First-principles data

Task: estimate the ωB97X-D3(BJ) result for the gas-phase reaction Ru(C2H5)Cp(CO)2 + Si(OH)2(OSiH3)2 → Ru(OSi(OH)(OSiH3)2)Cp(CO)2 + C2H6 (second reactant: a molecular model of a geminal silanol; surface modeled: silica).
Answer: d(Ru-C) for the reacting bond of reactant 1 2.13 angstrom, Mayer bond order of the reacting Ru-C bond in the first reactant 0.91, Hirshfeld charge of Ru in the first reactant 0.33 e, separation between the H and O atoms of the second reactant's reacting bond 0.96 angstrom and MBO(H–O) for the reacting bond in the second reactant 0.93

Q: What does ωB97X-D3(BJ) give for the transition state of the gas-phase insertion Ru(CH3)Cp(CO)2 + SiF2 → Ru(SiF2CH3)Cp(CO)2 (S = 0 pathway, step 1 of 2)?
A: The ruthenium–carbon distance for the bond that the reaction cleaves is 2.19 angstrom, the Ru–C Mayer BO (bond cleaved in the reaction) is 0.82, the r_Ru–Si (bond formed during the reaction) is 2.56 angstrom, the Ru-Si Mayer bond order (bond formed by the reaction) is 0.62, the r_Si–C (bond formed during the reaction) is 2.59 angstrom and the Si-C Mayer bond order (bond formed by the reaction) is 0.19.